compound & symmetry & system & theory & largest span of ²⁹Si's shielding [ppm] \\
\hline
orthorhombic Cu2O3Si & No. 36 & - & an NMR calculation (GIPAW in r2SCAN-L) & 56 \\
cubic Cu12S8Si3 & No. 225 & element: Si & an NMR calculation (GIPAW in r2SCAN-L) & 0 \\